| crystal | space group | case | functional | DOS at E_F [states/(eV atom)] |
|---|---|---|---|---|
| Ta | Im3̄m, no. 229 | H atoms randomly occupying interstitial sites, 12.0 per 100 lattice sites | r2SCAN on PBEsol geometries | 0.99 |